Simulation summary

* hexagonal Al2Ru (P6422, #181): DFT (PBE) theoretical density 6.10 g/cm³, formation energy ΔEcp relative to the most competing phases 17 meV per atom, crystal binding energy relative to isolated atoms 5.22 eV atom⁻¹ [experimental value: Al2Ru (Fddd): density = 6.206 g/cm³ (X-ray)]
* rhombohedral Re6Sr2S11 (R-3c, #167): HSE06, on r2SCAN's cells HSE06 band gap pressure coefficient -60 meV per GPa, dE_g/d(ln V) (HSE06) 3.62 eV
* tetragonal Fe2SrSi2 (I4/mmm, #139): DFT (PBE) heat of formation -0.4 eV atom⁻¹
* NiB2O4 (C2/c): DFT (r2SCAN) theoretical density 4.48 g/cm³, formation energy ΔEcp relative to the most competing phases -9 meV per atom, crystal binding energy relative to isolated atoms 6.22 eV atom⁻¹
* orthorhombic V4O10H (Aem2, #39): r2SCAN+U magnetic moment per atom 0.0 Bohr magnetons per atom
* cubic SnCu3 (Pm-3m, #221): DFT (r2SCAN) magnetic moment per atom 0.0 Bohr magnetons per atom
* tetragonal Pb2Mg2LaK (P4/nmm, #129), without spin polarization: DFT (r2SCAN) heat of formation -0.5 eV atom⁻¹
* cubic BiSI (F-43m, #216): r2SCAN+rVV10 computed bandgap 2.2 eV [experimental value: BiSI (Pnma): optical gap = 1.56 eV (light polarised E parallel to c)]